First-principles data

| compound | symmetry | method | lowest optical phonon at the zone centre (negative if imaginary) [cm⁻¹] |
|---|---|---|---|
| Ir2CuCr3Zr6 | Cmmm | SevenNet-0 (machine-learned potential) | 45.15 |